Calculations on the band of the antisymmetric Ge-H stretch of GeH3 bonded to Si (4 modes per cell) at the reacting site after the step Ge2H6(g) → GeH3* + GeH3* (at two neighbouring top atoms (bare Si and bare Si)) on otherwise H-passivated (111) surface of Si (1.2 nm² surface cell) with DFT-PBEsol (remark: not checked against measurements; the product may have lower forms) yield an out-of-plane IR intensity per cell of 1.2 km/mol.

With rev-vdW-DF2, we obtain for the band of the rock of CH3 bonded to N (the 2nd highest in wavenumber of 3 such; 3 modes per cell) at the reacting site after the step N-H* + Hf(NMe2)4 → N-Hf(NMe2)3* + HNMe2 on β-Si₃N₄(101̄0) with NH₂ and NH coverages of 4.5 and 4.5 nm⁻² (1.3 nm² surface cell) (remark: not checked against measurements; the product may have lower forms) an out-of-plane IR intensity per cell of 6.2 km/mol.

Calculations on the band of the rock of CH3 bonded to Si (mixed with the rock of CH3 bonded to Mo and Si; the higher in wavenumber of 2 such; one mode per cell) at the reacting site before the step Cl* + SiMe3* → SiMe3Cl (earlier: SiMe3Cl dissociates at its bond to Cl) on pristine Mo(110) slab (1.1 nm² surface cell) with r2SCAN+rVV10 (remark: not checked against measurements) yield an out-of-plane IR intensity per cell of 0.0 km/mol.

Calculations on the band of the symmetric C-H stretch of CH3 bonded to Si (3 modes per cell) at the reacting site before the step O-SiMe3* + Al2Me6 → O-Al2Me5* + SiMe4 (earlier: SiMe3(NMe2) binds at O-H and loses NMe2 as HNMe2) on α-cristobalite SiO₂(101) with a single-silanol density of 4.9 nm⁻² (1.6 nm² surface cell) with DFT-PBEsol (remark: not checked against measurements; rough, from few k-points) yield an integrated IR absorption intensity per cell, summed over both in-plane polarisations of 6.3 km/mol.

With rev-vdW-DF2, we obtain for the band of the antisymmetric deformation of CH3 bonded to Ga (2 modes per cell) at the reacting site after the step AlMe2* → AlMe* + Me* (earlier: AlMe3 monomer dissociates at its bond to Me) on adsorbate-free amorphous InGaZnO₄ (1.2 nm² surface cell) (remark: not checked against measurements; one small patch, and a learned potential made the glass; the product may have lower forms) an out-of-plane IR intensity per cell of 2.7 km/mol.

Calculations on the band of the antisymmetric C-H stretch of CH3 bonded to N (the lower in wavenumber of 2 such; 2 modes per cell) at the reacting site after the step Hf(NMe2)4 → Hf(NMe2)3* + NMe2* on Ge(100)-p(2×2) (clean, buckled dimers) (1.3 nm² surface cell) with DFT-PBEsol (remark: not checked against measurements; another conformer than in r2SCAN+rVV10; the product may have lower forms) yield an out-of-plane IR intensity per cell of 22 km/mol.

With DFT-PBEsol, we obtain for the band of the scissor of NH2 bonded to Ga (4 modes per cell) at the reacting site before the step N-H* + HfCl4 → N-HfCl3* + HCl on NH₂/H-terminated GaN(101̄0) (one NH₂ on each surface Ga, one H on each surface N) (1.0 nm² surface cell) (remark: not checked against measurements) an out-of-plane IR intensity per cell of 38 km/mol.

Calculations on the band of the symmetric Si-C stretch of CH3 bonded to Si (one mode per cell) at the reacting site after the step SiMe3(NMe2) → SiMe3* + NMe2* on clean InP(110) slab (1.5 nm² surface cell) with r2SCAN+rVV10 (remark: not checked against measurements; the product may have lower forms) yield an out-of-plane IR intensity per cell of 4.0 km/mol.

With rev-vdW-DF2, we obtain for the band of the up-and-down vibration of H bonded to three Ir (one mode per cell) at the reacting site after the step SiHMe3 → SiMe3* + H* on bare Ir(111) (1.0 nm² cell) (remark: not checked against measurements; the product may have lower forms) an out-of-plane IR intensity per cell of 0.0 km/mol.

Calculations on the band of the symmetric Si-C stretch of CH3 bonded to Si (one mode per cell) at the reacting site after the step SiMe3(NMe2) → SiMe3* + NMe2* on pristine Au(111) slab (1.2 nm² surface cell) with DFT-PBEsol (remark: not checked against measurements; the real surface's full reconstruction is left out; the product may have lower forms) yield an out-of-plane IR intensity per cell of 11 km/mol.

Calculations on the band of the N-N stretch of NH2 bonded to N and Rh (mixed with the wag of NH2 bonded to N and Rh; one mode per cell) at the reacting site after the step N2H4 → NHNH2* + H* (N2H4 dissociates at a bond to H) on pristine Rh(111) slab (1.0 nm² surface cell) with rev-vdW-DF2 (remark: not checked against measurements; the product may have lower forms) yield an out-of-plane IR intensity per cell of 2.5 km/mol.

Calculations on the band of the rock of CH3 bonded to C (4 modes per cell) at the reacting site after the step Ru(dmbd)(CO)3 → Ru(dmbd)(CO)2* + CO* (dmbd = 2,3-dimethylbutadiene) on pristine Al(111) slab (1.1 nm² surface cell) with rev-vdW-DF2 (remark: not checked against measurements; the product may have lower forms) yield an out-of-plane IR intensity per cell of 6.0 km/mol.

With DFT-PBEsol, we obtain for the band of the bend of OH bonded to two La and Mo (the lower in wavenumber of 2 such; one mode per cell) at the reacting site after the step O-H* + MoO2Cl2 → O-MoO2Cl* + HCl on hydroxylated hexagonal La2O3(0001), with 10.0 OH per nm² (1.2 nm² cell) (remark: not checked against measurements; one of several forms of this termination; the product may have lower forms; rough, from few k-points) an integrated IR absorption intensity per cell, summed over both in-plane polarisations of 410 km/mol.

Calculations on the band of the skeletal bend at CH bonded to two C (the 2nd highest in wavenumber of 3 such; one mode per cell) at the reacting site after the step OH* + aniline → NHPh* + H2O on hydroxyl-terminated monoclinic HfO₂(1̄11) with 2.3 terminal and 2.3 bridged OH per nm² (1.3 nm² surface cell) with rev-vdW-DF2 (remark: not checked against measurements; the product may have lower forms) yield an out-of-plane IR intensity per cell of 0.6 km/mol.

Calculations on the band of the symmetric Ru-N stretch of N bonded to C and three Ru (mixed with the motion of the slab's own bonds; one mode per cell) at the reacting site after the step NMe2* → NMe* + CH3* (earlier: NMe2 is adsorbed alone) on pristine Ru(0001) slab (1.0 nm² surface cell) with DFT-PBEsol (remark: not checked against measurements; the product may have lower forms) yield an out-of-plane IR intensity per cell of 0.0 km/mol.

Calculations on the band of the antisymmetric Si-C stretch of CH3 bonded to Si (mixed with the rock of CH3 bonded to Si; 2 modes per cell) at the reacting site after the step SiMe3(NMe2) → SiMe3* + NMe2* on bare (1̄11) surface of monoclinic ZrO₂ (1.3 nm² surface cell) with DFT-PBEsol (remark: not checked against measurements; the product may have lower forms) yield an out-of-plane IR intensity per cell of 0.1 km/mol.

Calculations on the band of the Mo-F stretch of F bonded to Mo (one mode per cell) at the reacting site after the step MoF6 → MoF5* + F* on pristine W(110) slab (1.1 nm² surface cell) with r2SCAN+rVV10 (remark: not checked against measurements; the product may have lower forms) yield an out-of-plane IR intensity per cell of 120 km/mol.